Within vdW-DF, Ru4VHf5(101) (P4/mmm, no. 123) (12.6 Å thick film) (remark: not the ground state; doubtful) is found to have a DOS within ~0.2 eV of EF of 0.638 states/eV per atom.

Within HSE06+D3(BJ), a sheet of Hf2TaS3Te3 (Cm) (1 layer) is found to have a DOS within ~0.2 eV of EF of 0.342 states/eV per atom.

Within PBEsol, NiLa5Te2(100) (Pbam, no. 55) (12.1 Å thick film) is found to have a DOS within ~0.2 eV of EF of 1.391 states/eV per atom.

Within r2SCAN+D3(BJ), a sheet of NbS2 (P-6m2) (3 layers) is found to have a DOS within ~0.2 eV of EF of 0.898 states/eV per atom.

Within PBEsol, Ti2Zr2CN3 (R3m, no. 160) is found to have a DOS within ~0.2 eV of EF of 0.339 states/eV per atom.

CrTi2HfC4(010) (C2/m, no. 12) (4.6 Å thick film) was studied in r2SCAN, where its DOS within ~0.2 eV of EF equals 0.383 states/eV per atom, its spin polarization near the Fermi level equals 26.43 % and its highest spin magnetic moment among all atomic sites equals 1.765 μ_B.

Within LDA, UIrSi3 (I4mm) is found to have a DOS within ~0.2 eV of EF of 1.603 states/eV per atom, a spin polarization near the Fermi level of 67.65 % and a highest spin magnetic moment among all atomic sites of 1.760 μ_B.

Within PBEsol, a (110)-oriented film of In4Eu (around 9 Å in thickness) is found to have a DOS within ~0.2 eV of EF of 0.804 states/eV per atom, a spin polarization near the Fermi level of 39.09 % and a highest spin magnetic moment among all atomic sites of 6.929 μ_B.

Within MS-B86bl, Au2Ag3 (Immm) is found to have a DOS within ~0.2 eV of EF of 0.259 states/eV per atom.

V5TaC4(100) (C2/m, no. 12) (18.4 Å thick film) was studied in PBEsol, where its DOS within ~0.2 eV of EF equals 0.746 states/eV per atom.

Y2ZnAl (P4/mmm) was studied in r2SCAN+SOC, where its DOS within ~0.2 eV of EF equals 0.536 states/eV per atom and its Fermi-surface average of vF equals 3.909 10⁵ m/s.

Within LDA, the (010) surface of Hf5Ga (Cmmm) (6.5 Å film) is found to have a DOS within ~0.2 eV of EF of 1.749 states/eV per atom.